First-principles data

Calculations on KAg2IrF8 (P2/m) with DFT-r2SCAN yield a mean Bader basin volume (K) of 18.1 Å³, a mean Bader basin volume (Ag) of 18.5 Å³, a mean Bader basin volume (Ir) of 12.1 Å³ and a mean Bader basin volume (F) of 13.7 Å³.